Computed values

bare Cu(111), B atom (in B2H5; bonded to 3 H and B, and to 3 Cu of the surface) of the adsorbed product of the step B2H6 → H* + B2H5* (B2H6 dissociates at its B-H bond), coverage 1.14 per nm²; r2SCAN ΔSCF on r2SCAN+rVV10 geometries (remark: its lab check passed, but had no case like this; the product may have lower forms); core-level B 1s binding energy (from the Fermi level, calibrated to one measured line): 189.56 eV
adsorbate-free CoSi2(111) cut to expose an intact Si-Co-Si sandwich layer, B atom (bonded to 3 H, and to Si and Co of the surface) of intact adsorbed BH3, coverage 0.91 per nm²; RPBE ΔSCF on r2SCAN+rVV10 geometries (remark: its lab check passed, but had no case like this); core-level B 1s binding energy (from the Fermi level, calibrated to one measured line): 187.60 eV
HfO2(001) (monoclinic, clean surface), B atom (bonded to 4 H and B; 1.8 Å above the adsorbate-free surface's top heavy atom) of intact adsorbed B2H6, coverage 0.95 per nm²; HSE06 ΔSCF on r2SCAN+rVV10 geometries (remark: its lab check passed, but had no case like this; the surface is metastable, as it has a lower form; at best metastable, as a reacted form is lower; a bond of the surface opens); core-level B 1s binding energy (from the vacuum level of the adsorbate-free surface, calibrated to one measured line): 196.29 eV
Si(110) with an overlayer of SiO2, added B atom (bonded to 2 O at 1.36 Å and 1 Si at 2.07 Å; 1.0 Å into the amorphous SiO2 from the interface) at a Si dangling bond (backed by two O and one Si) with B in place of the Si (charge 0; 1.0 Å into the amorphous SiO2 from the interface) in a stack; r2SCAN ΔSCF on HSE06 geometries (remark: atoms' shifts narrowly missed their lab check; one small model of the interface); core-level B 1s binding energy (from the valence band maximum of Si, calibrated to one measured line): 191.20 eV
clean Cu2O(111) slab, B atom (in B2H6; bonded to 3 H, and to O of the surface) of reacted B2H6 (rearranged), coverage 0.81 per nm²; r2SCAN ΔSCF on r2SCAN+rVV10 geometries (remark: its lab check passed, but had no case like this; another termination may be more stable; the surface is metastable, as it has a lower form; includes a rearrangement of the slab; other products may be lower; less sure, as electrons probably drifted into a level that the hole pulls down); core-level B 1s binding energy (from the vacuum level of the adsorbate-free surface, calibrated to one measured line): 195.07 eV